DFT results

PBEsol on HSE06 geometries predicts that Y<sub>Al</sub>–Zn<sub>Al</sub> in AlN (aluminium nitride) (charge +1, spin 1, about C1 symmetry, nucleus: N with 3 Al at 1.86 to 1.90 Å and 1 Zn at 1.93 Å, 2.95 Å from the atom with the most spin) has a ¹⁴N Fermi contact hyperfine constant of 2.94 MHz, a ¹⁴N dipolar HFCC A<sub>dip</sub> (A∥ = A<sub>iso</sub> + 2A_dip) of 4.09 MHz, a ¹⁴N nuclear quadrupole coupling constant of 1.84 MHz and a net spin within the atom's Voronoi cell of 0.210 electrons.